Computed values

We ran SevenNet-l3i5 (machine-learned potential) on neutral antisite nickel on the indium sublattice (NiIn) (11-fold site) in Sc-Ni-In compound Sc3Ni2In4 (space group P-6) (27-atom supercell, referenced to the pure elements) and found that its E_form is 0.23 eV. We ran BEEF-vdW on neutral antisite lithium on the barium sublattice (LiBa) (site 1 of 2) in lithium barium niobium oxide LiBa3Nb2O9 (space group P-3m1) (45-atom supercell, referenced to the pure elements) (remark: doubtful: it includes the strain energy of another functional's geometry) and found that its E_form is 4.80 eV. When a neutral zinc monovacancy (VZn) in Pt-Cu-Zn compound Pt2CuZn (space group R-3m) (36-atom supercell, referenced to the pure elements) is calculated with BEEF-vdW (remark: doubtful: it includes the strain energy of another functional's geometry), the E_form is 0.58 eV. We ran PET-OMat-S (machine-learned potential) on a neutral Ta vacancy (6-fold site) in KTaO3 (space group C2/c) (40-atom cell, from the pure elements) and found that its E_form is 11.40 eV. We ran r2SCAN on a neutral oxygen monovacancy (VO) in radium magnesium molybdenum oxide Ra2MgMoO6 (space group Fm-3m) (30-atom supercell, referenced to the pure elements) and found that its E_form is 5.50 eV. We ran HSE06 on a neutral molybdenum monovacancy (VMo) (site 3 of 3) in Nb-Mo-Al compound Nb3Mo9Al4 (space group P-4m2) (32-atom supercell, referenced to the pure elements) (remark: doubtful: it includes the strain energy of another functional's geometry) and found that its E_form is 3.37 eV. When a neutral Br vacancy (site 3 of 3) in Sr4SbBr5 (space group C2/m) (30-atom cell, from the pure elements) is calculated with r2SCAN+rVV10 (remark: doubtful: it includes the strain energy of another functional's geometry), the E_form is 4.59 eV. When neutral interstitial chlorine (Cl_i) in AgFr2SbCl6 (space group Fm-3m) (30-atom supercell, referenced to the pure elements) is calculated with r2SCAN, the E_form is 1.53 eV. We ran LDA on a neutral zinc monovacancy (VZn) (site 2 of 3) in Zn6Se5Te (space group P31m) (36-atom supercell, referenced to the pure elements) (remark: doubtful: it includes the strain energy of another functional's geometry) and found that its E_form is 3.22 eV. We ran HSE06 on a neutral Cu vacancy (site 1 of 3) in Sr2LaCu9 (space group C2/m) (36-atom cell, from the pure elements) (remark: doubtful: it includes the strain energy of another functional's geometry) and found that its E_form is 0.75 eV. We ran r2SCAN on a neutral Rb vacancy (site 1 of 2) in CsRb2YI6 (space group R3) (30-atom cell, from the pure elements) and found that its E_form is 4.31 eV. When neutral antisite tin on the silicon sublattice (SnSi) in SnGe2SiSe8 (space group P-4) (48-atom supercell, referenced to the pure elements) is calculated with r2SCAN, the E_form is 0.37 eV.